Cs₂MoOF₅ (I4mm, tetragonal), ε_biax = -1.2% in the (001) plane; r2SCAN; wavenumber of the lowest-lying optical phonon at the Brillouin zone centre (negative if imaginary): 60.06 cm^-1
PbO (Pnma, orthorhombic); r²SCAN+rVV10; wavenumber of the lowest-lying optical phonon at the Brillouin zone centre (negative if imaginary): 16.43 cm^-1